Calculated properties

compound, system, functional, remark, "fluorine partial atomic charge (IAO scheme, ground state) [e]"
Al2O3/GaN(0001) stack, added F atom (bonded to 1 Al at 1.82 Å and 1 Ga at 1.91 Å with an angle of 137°; 0.8 Å into the amorphous Al2O3 from the interface at the Ga face (0001) of GaN) at an O vacancy with added 2 F (charge 0; 0.7 Å into the amorphous Al2O3 from the interface at the Ga face (0001) of GaN) in a stack, hybrid DFT (HSE06), one small model of the interface; the glass has partly ordered, -0.47
a-SiO2-coated MoS2 monolayer, added F atom (bonded to 1 H at 1.08 Å; 1.3 Å into the amorphous SiO2 from the interface) at an S vacancy with added 2 F (charge -1; spin moment 1 μB; 0.7 Å into the monolayer MoS2 from the interface) in a stack, HSE06 on HSE06+D3(BJ) geometries, one small model of the interface; includes a wider rearrangement of the stack; atoms move off their sites, -0.57
lanthanum-doped HfO2/SiO2 on (001) silicon, added F atom (bonded to 1 Si at 1.66 Å and 2 La at 2.67 to 2.68 Å; at the SiO2/HfO2 interface nearest the channel's upper face) at an O vacancy with added F (charge +1; at the SiO2/HfO2 interface nearest the channel's upper face) in a stack, hybrid DFT (HSE06), one small model of the interface, -0.48